According to r2SCAN+rVV10, B₂H₆ on the GaN(0001) surface with 3/4 ML OH and 1/4 ML H₂O on the top Ga atoms (coverage 0.95 per nm², intact) (remark: the slab has an unscreened polarization field; the surface is metastable, as it has a lower form; at best metastable, as a reacted form is lower in r2SCAN+rVV10) has a shortest nonbonded distance from adsorbate B to surface O of 2.94 Å and a largest change in B-H bond length on adsorption of 0.007 Å.